Simulation summary

With PBE, we obtain for ThRh3CdS2 (space group R-3m) a mean atomic volume of 19.2 A^3/atom.
Calculations on potassium hexatitanate (space group C2/m) with r²SCAN+rVV10 yield a mean atomic volume of 13.5 A^3/atom.
With r²SCAN+rVV10, we obtain for MgRh2As (space group Fm-3m) a mean atomic volume of 14.2 A^3/atom.
With PBE, we obtain for orthorhombic TmAlO3 a mean atomic volume of 10.2 A^3/atom.
With r2SCAN, we obtain for TcP2O7 (space group C2/c) a mean atomic volume of 11.6 A^3/atom.
With r2SCAN, we obtain for Pa8Ni6Sn (space group R-3) a mean atomic volume of 19.6 A^3/atom.
With r2SCAN, we obtain for CaSc2ZrO6 (space group R3) a mean atomic volume of 12.5 A^3/atom.
With r2SCAN, we obtain for Sr3Ir(CN)3 (space group P63/m) a mean atomic volume of 18.5 A^3/atom.
Calculations on Cs3Co2O5 (space group P212121) with r²SCAN+U yield a mean atomic volume of 20.6 A^3/atom.
With r2SCAN, we obtain for KBiClF7 (space group C2/m) a mean atomic volume of 18.5 A^3/atom.
Calculations on KV2O4 (space group Pnma) with r²SCAN+U yield a mean atomic volume of 11.0 A^3/atom.
With r2SCAN, we obtain for Mn2RuPd4Pt5 (space group Cmmm) a mean atomic volume of 15.0 A^3/atom.